Computed values

crystal & space group & case & functional & remark & bulk modulus [GPa] \\
\hline
RhCoZr$_{4}$ & P4/nmm & 2/2 SL & MACE-MPA-0 (machine-learned potential) & - & 143 \\
Nb4MoCo3 & P4/mmm & - & PET-OMat-S (machine-learned potential) & - & 172 \\
Ag2SiTeSe2 & Cmc21 & - & SevenNet-0+D3(BJ) (machine-learned potential) & doubtful: it relaxed to a cell whose proportions differ from the given one's by over 8% & 40 \\
ordered HfAuIn$_{0.5}$Ga$_{0.5}$ & R3m & 2/2 SL & PET-MAD-S 1.6 (machine-learned potential) & - & 125 \\